Simulation summary

reduced-density amorphous InGaZnO<sub>4</sub> (ρ = 5.53 g cm⁻³), O atom (bonded to 4 In; 2.92 Å from the defect) at an O vacancy holding two H (charge 0; as two H on metals; the missing O was bonded to 2 In and 1 Zn; nearest metals In at 2.0 Å, Zn at 2.1 Å, In at 2.1 Å, Zn at 3.6 Å and Zn at 3.6 Å) by r2SCAN (remark: not checked against measurements; a learned potential made the glass; with the core hole its sign may differ) => O 1s XPS binding energy shift (initial-state approximation) referenced to the mean of all O sites in the defect-free film -0.07 eV, initial-state O 1s core-level binding energy shift relative to the same atom in the defect-free structure 0.02 eV
hydroxylated α-quartz SiO<sub>2</sub>(0001) with 9.7 geminal silanols per nm², etch step (*O)2SiF2 + HF(g) → (*O)SiF3 + *OH (HF breaking the Si-O back bond), 1.44 nm² cell by transition-state theory on ωB97M-V//r²SCAN+rVV10 with a CCSD(T) cluster correction (remark: r2SCAN+rVV10 missed its lab check on barriers; a higher saddle may lie on the way) => log10 of the rate per vacant site in s⁻¹ for barrier crossing from the gas phase, 1 Torr and 25 °C -15.4, log10 of the rate per vacant site in s⁻¹ for barrier crossing from the gas phase, 1 Torr and 250 °C -7.8, log10 of the rate per vacant site in s⁻¹ for barrier crossing from the gas phase, 1 Torr and 600 °C -3.7, log10 of the rate constant (s⁻¹) from the adsorbed state at 25 °C -15.4, log10 of the rate constant (s⁻¹) from the adsorbed state at 250 °C -3.6, log10 of the rate constant (s⁻¹) from the adsorbed state at 600 °C 2.7